compound, symmetry, case, functional, remark, result
3R-copper gallium oxide, -, "(10-10) biaxial strain, ε∥ = +1%, ε⊥ = 0", PET-OMat-S+D3(BJ) (machine-learned potential), -, lowest optical phonon at the zone centre (negative if imaginary) 123.5 cm⁻¹
Rh2PtSn, P4/mmm, -, PET-OMat-S (machine-learned potential), -, bulk modulus 189 GPa
ZnHgTe2, P3m1, +3% biaxial strain in the (11-20) plane, Stillinger-Weber (force field), -, volume 32 Å³/atom
ZrTiPtSe6, P3m1, -, r2SCAN+D3(BJ), -, calculated band gap 0.0 eV
Ba2Er2O5, C2/m, "(010) biaxial strain, ε∥ = +2.25%, ε⊥ = 0", DFT-r2SCAN, -, net moment 0.7 μB/atom
Ca2Co4B4ON, Cmmm, -, DFT-r2SCAN, -, volume 10 Å³/atom
FePSe, Pmn21, -, DFT-PBEsol, -, bulk modulus 154 GPa
CsKGaCl5, Imm2, -, DFT-r2SCAN, -, volume 32 Å³/atom
LaGaSi2, P-3m1, -, DFT-r2SCAN, -, lowest optical phonon at the zone centre (negative if imaginary) 59.01 cm⁻¹
MgZrIrIn, F-43m, -, CAM-B3LYP, -, calculated band gap 3.3 eV
ordered La2Ga2Se0.5S0.5, C2/m, -, rev-vdW-DF2, doubtful: it includes the strain energy of another functional's geometry, energy of formation -1.3 eV/atom
ordered Mg2Si0.5Ge0.5O4, P3m1, -, DFT-r2SCAN, -, mean electron mass 0.44 m_e